Simulation summary

| Compound | System | Method | Remark | log10 of the net turnover frequency in s⁻¹ at 150 °C, neglecting competing reactions | log10 of the net turnover frequency in s⁻¹ at 250 °C, neglecting competing reactions | log10 of the net turnover frequency in s⁻¹ at 350 °C, neglecting competing reactions |
|---|---|---|---|---|---|---|
| amorphous Ta2O5 film surface with an areal OH density of 4.7/nm² | reaction [C2H5O]* + Ru(EtCp)2 → EtCp* + [C2H5O]Ru(EtCp) (Ru(EtCp)2 = bis(ethylcyclopentadienyl)ruthenium) at a full inhibitor layer of ethanol (bound by EtOH + OH* → C2H5O* + H2O; 4.7 per nm²), less one molecule per cell,, lateral cell area 1.27 nm², under 10 Pa of gas | transition-state theory on HSE06-D3(BJ)//r2SCAN+rVV10 | not checked against measurements; no saddle was found; one patch of a glass that a learned potential made; the products lie above the transition state; the slab has a lower form; with estimated vibrations | -27.6 | -21.7 | -17.6 |